DFT results

rhombohedral InGa$_6$As$_7$ in R3m | HSE06 | calculated E$_g$^dir 0.958 eV
orthorhombic MgZn$_5$S$_6$ in C222 | HSE06 | calculated E$_g$^dir 3.601 eV | orientationally averaged effective hole mass (harmonic average) 0.438 m_e
andalusite (Al$_2$SiO$_5$), pressure: 16 GPa | evGW@r2SCAN | calculated E$_g$^dir 8.812 eV | 50th-percentile optical transition energy 17.78 eV [measured: Al2SiO5 (andalusite, Pnnm) at ambient pressure: band gap = 9.2 eV (300 K, normal-incidence specular reflectance)]
SiP2O7 in P63/m | DD-RSH-CAM | calculated E$_g$^dir 11.16 eV
tetragonal MgCd$_2$Hg$_2$Te$_5$ in I$\bar{4}$m2, +1% uniaxial deformation along [001] | PBEsol | calculated E$_g$^dir 0.204 eV
Rb2Cu2STe in Amm2, +3% uniaxial strain along [010] | DD-RSH-CAM | calculated E$_g$^dir 3.571 eV
HfGeO4 in Cmmm | HSE06 | calculated E$_g$^dir 3.422 eV | 50th-percentile optical transition energy 11.84 eV
monoclinic Mg$_4$CdZnS$_6$ in P2/m, pressure: 4 GPa | r2SCAN | calculated E$_g$^dir 2.342 eV